Crystal	Space group	System	Method	Result
Ag<sub>2</sub>H<sub>2</sub>OSe	Pm	-	MACE-MPA-0 (machine-learned potential)	volume 17 Å³ per atom
rock-salt SnP	-	uniaxial strain ε = +4.5% along [001]	SCAN	electronic density of states near the Fermi level (within about 0.2 eV) 0.331 states/eV per atom; avg. Fermi velocity v<sub>F</sub> 13.07 10⁵ m/s; E<sub>strain</sub> 19.09 meV per atom; longitudinal stress in uniaxial tension (+) or compression (−) 5.837 GPa